| Compound | Space group | Method | Enthalpy of mixing ΔH_mix from the Ama2 end members Hg2SnSiP4 and Cd2SnSiP4 [meV per atom] |
|---|---|---|---|
| CdHgSnSiP4 | Ama2, No. 40 | SG4 | 0.523 |
| CdHg3Sn2Si2P8 | C2 | DFT (PBEsol) | -0.532 |